1. TiN(111) fully covered by NH groups sitting where the next N atoms would be, tricarbonyl(trimethylenemethane)ruthenium adsorbed, 0.93 nm² of surface per supercell: r2SCAN+rVV10 adsorption-induced change in cell dipole moment, positive with the positive end outward -0.20 e Å, change in work function upon adsorption 0.38 eV, shift in the adsorption energy due to zero-point vibrations 0.01 eV, adsorption entropy from harmonic vibrational frequencies at 250 °C and 1 bar -172 J/(mol K)
2. a-HfO2 with a surface OH coverage of 6.7 per nm², (dimethylamino)dimethyl(octyl)silane adsorbed, 2.39 nm² of surface per supercell: transition-state theory on r2SCAN+rVV10 (remark: not checked against measurements; includes a rearrangement of the surface; one patch of a glass that a learned potential made) kB T² d ln k_des/dT for molecular desorption at 250 °C 1.70 eV, log10 of the frequency factor for molecular desorption in s⁻¹ at 250 °C 20.3, decadic logarithm of the molecular desorption rate constant in s⁻¹ at 150 °C 0.0, decadic logarithm of the molecular desorption rate constant in s⁻¹ at 250 °C 3.9, decadic logarithm of the molecular desorption rate constant in s⁻¹ at 350 °C 6.5, decadic logarithm of the molecular desorption rate constant in s⁻¹ at 450 °C 8.4
3. a-SiO2 with a surface OH coverage of 4.1 per nm², reaction O-[C3H9Si]* + Ni(dmap)2 → O-Ni(dmap)* + [C3H9Si]dmap (Ni(dmap)2 = bis(1-dimethylamino-2-propoxo)nickel) at a full inhibitor layer of (dimethylamino)trimethylsilane (bound by SiMe3(NMe2) + H* → SiC3H9* + C2H7N; 2.8 per nm²), less one molecule per cell,, at a gas pressure of 10 Pa, in a 1.45 nm² simulation cell: transition-state theory on rev-vdW-DF2//r2SCAN+rVV10 (remark: not checked against measurements; one patch of a glass that a learned potential made; the slab has a lower form; with estimated vibrations) log10 of the surface reaction rate constant relative to the adsorbed state, k in s⁻¹, T = 250 °C -18.0
4. bare W(110), reaction [C4H9S]* + Hf(OtBu)4 → OtBu* + [C4H9S]Hf(OtBu)3 (Hf(OtBu)4 = tetrakis(tert-butoxo)hafnium) at a full inhibitor layer of butanethiol (bound by BuSH → C4H9S* + ½ H2; 6.1 per nm²), 1.48 nm² cell, gas at 10 Pa: transition-state theory on optB88-vdW//r2SCAN+rVV10 (remark: not checked against measurements; a surface atom is drawn up, over an unknown barrier; an inhibitor lifts off the surface, over an unknown barrier; from a constrained structure, not a true saddle; with estimated vibrations) log10 of the surface reaction rate constant relative to the adsorbed state, k in s⁻¹, T = 250 °C -74.6
5. bare Ru(0001), reaction C4H11O3Si* + H2O → Si(nBu)(OH)3 + OH* at a full inhibitor layer of butyltrihydroxysilane (bound by Si(nBu)(OH)3 → SiC4H11O3* + ½ H2; 5.1 per nm²), 1.57 nm² cell, gas at 10 Pa: transition-state theory on r2SCAN+rVV10 (remark: this method missed its lab check on layers' densities and losses; a lower path may exist; an upper limit) log10 of the reaction probability at 250 °C -8.7